Si(001)-2×1 surface without adsorbates, band of the Ge-Si stretch of SiH bonded to two Cl and Ge (mixed with the skeletal bend at SiH bonded to two Cl and Ge; one mode per cell) at the reacting site after the step SiH2Cl2(g) → SiHCl2* + H* (at neighbouring atoms of two dimers in one row (bare Ge and bare Ge)), 2.4 nm² supercell
functional: GGA-PBEsol
remark: the product may have lower forms
avg. bond length (stretching bonds): 2.368 Å

SiO2 (amorphous, surface OSiMe3: 2.1 nm⁻², surface OH: 2.1 nm⁻²), band of the antisymmetric Si-O stretch of O bonded to two Si (the highest in wavenumber of 3 such; one mode per cell), 1.5 nm² supercell
functional: r2SCAN+rVV10
remark: one small patch, and a learned potential made the glass
avg. bond length (stretching bonds): 1.615 Å
bond-parallel Cartesian force constant k_∥ between the two bonded atoms: 27.3 eV/Å²